amorphous InGaZnO4, O atom (bonded to 1 In, 1 Ga and 1 Zn; 3.01 Å from the defect) at interstitial H (charge -1; as H on metal; nearest metals Ga at 1.7 Å, Zn at 1.7 Å, Ga at 3.0 Å, In at 3.3 Å and Ga at 3.4 Å) by DFT-r2SCAN (remark: not checked against measurements; a learned potential made the glass; the structure isn't a minimum in HSE06; usually not the lowest form at this charge; without the cell's charged background, about 0.2 eV higher per unit of positive charge; with the core hole its sign may differ) → O 1s XPS binding energy shift (initial-state approximation) referenced to the mean of all O sites in the defect-free film -0.10 eV, O 1s BE shift (initial state only, same atom, defective minus pristine) 0.28 eV